Calculated properties

adsorbed BH2OC(CH3)(CHC(CH3)(O)) on Rh(100)
functional: r2SCAN+rVV10//rev-vdW-DF2
remark: the same calculation in rev-vdW-DF2 missed its lab check on binding energies; a lower, chelated state may have been missed; some starts fell apart, so it may be short-lived
Gibbs free energy change on adsorption (harmonic) at 200 °C and 10 Pa: -1.43 eV
Gibbs free energy change on adsorption (harmonic) at 300 °C and 10 Pa: -1.13 eV
Gibbs free energy change on adsorption (harmonic) at 400 °C and 10 Pa: -0.84 eV

RuO3* on Al/Ru-terminated RuAl(110)
functional: optB88-vdW//rev-vdW-DF2
remark: the same calculation in rev-vdW-DF2 missed its lab check on binding energies; some starts fell apart, so it may be short-lived
Gibbs free energy change on adsorption (harmonic) at 200 °C and 10 Pa: -4.05 eV
Gibbs free energy change on adsorption (harmonic) at 300 °C and 10 Pa: -3.77 eV
Gibbs free energy change on adsorption (harmonic) at 400 °C and 10 Pa: -3.49 eV

Al(CH2CHCH2)I2 adspecies on the Al termination of NiAl(100)
functional: r2SCAN+rVV10//rev-vdW-DF2
remark: the same calculation in rev-vdW-DF2 missed its lab check on binding energies
Gibbs free energy change on adsorption (harmonic) at 200 °C and 10 Pa: -2.41 eV
Gibbs free energy change on adsorption (harmonic) at 300 °C and 10 Pa: -2.09 eV
Gibbs free energy change on adsorption (harmonic) at 400 °C and 10 Pa: -1.78 eV